Calculated properties

crystal; system; functional; remark; C_Q(⁶⁷Zn) [MHz]
InGaZnO4 with an amorphous structure; "Zn atom (bonded to 5 O; 2.64 Å from the defect) at interstitial H (charge +1; as a hydroxyl; nearest metals Ga at 2.3 Å, Zn at 2.4 Å, Zn at 2.6 Å, In at 2.8 Å and In at 2.8 Å)"; HSE06 on r2SCAN geometries; "such values missed their lab check; a learned potential made the glass; includes a lasting rearrangement of the glass"; 16.1